Rb2AuI [R-3m] | LDA | calculated band gap: 2.82 eV
Cd4ZnSeTe4 [I-4m2] | LDA | calculated band gap: 0.57 eV